Computed values

With derived from HSE06 and from an estimate of the branch point (r²SCAN+rVV10), we obtain for CdAs2 (I4122) an E<sub>BP</sub> − E<sub>VBM</sub> (shifted) of 0.51 eV.